Computed values

orthorhombic HfTiPd2W2 in Imm2; r2SCAN meta-GGA; V/N 17 Å^3/atom
TaHfMo2P4 in Amm2; DFT (PBEsol); V/N 15 Å^3/atom
tetragonal CsRbBr2F2 in I4mm, pressure: 1 GPa; r2SCAN meta-GGA; ΔV/V_0 -4.330 %
Zr2NbCo2 in Immm, +3.6% biaxial strain in the (001) plane, other dimensions held; HSE06 hybrid DFT; electronic DOS in a window of about ±0.2 eV centered on the Fermi energy 0.649 states/eV per atom; strain energy E_s 48.07 meV per atom; average in-plane stress (tensile positive) 11.80 GPa
orthorhombic Ba4AsBr5 in Immm; DFT (PBEsol); enthalpy of formation -2.1 eV/atom
Nb2GaC MAX phase in P63/mmc; MACE-MPA-0 (machine-learned potential) (remark: without LO-TO splitting); highest optical phonon frequency at Γ 509 1/cm
trigonal In3AlAs2P2 in P3m1; r2SCAN+D4 (remark: doubtful: it includes the strain energy of another functional's geometry); enthalpy of formation -0.4 eV/atom
ScAgCuSi in F-43m; LAK; enthalpy of formation 0.0 eV/atom
rhombohedral Ca4As2HI in R-3m; DFT (PBEsol); minimum optical phonon frequency ω_min at the Γ point (imaginary modes negative) 53.49 1/cm; mean clamped-ion dielectric constant 7.087; long-wavelength index of refraction (isotropic average) 2.662; birefringence (n_e − n_o) -0.056
tetragonal TiIrPt2 in P4/mmm; HSE06 hybrid DFT; electronic DOS in a window of about ±0.2 eV centered on the Fermi energy 0.487 states/eV per atom; avg. Fermi velocity v_F 4.577 10⁵ m/s
monoclinic Ac2NSeI in C2/m; r2SCAN+D3(BJ); V/N 31 Å^3/atom
tetragonal Zn2SeS in P-4m2, 4/4 SL; DFT (PBEsol) (remark: doubtful); average lattice thermal conductivity at 300 K 13.29 W/(m K)
trigonal W2CrS4Se2 in P3m1; PBEsol+DMFT; maximum long-time d-shell magnetic moment in the paramagnetic phase 0.088 Bohr magnetons; largest instantaneous d-shell magnetic moment 2.016 Bohr magnetons
rhombohedral manganese(II) metasilicate in R-3, +1.6% biaxial strain in (0001), no Poisson relaxation; HISS; magnetic moment per atom 0.0 Bohr magnetons per atom
rhombohedral Ga3AlP2Sb2 in R3m; PET-OMat-S (machine-learned potential); V/N 25 Å^3/atom
tetragonal IrNiCuAl3 in P4mm; HSE06 hybrid DFT; electronic DOS in a window of about ±0.2 eV centered on the Fermi energy 0.138 states/eV per atom; VRH shear modulus G 101.3 GPa; Young's modulus (Voigt–Reuss–Hill average) 254.9 GPa; C11 290.1 GPa; C12 127.7 GPa; C13 127.1 GPa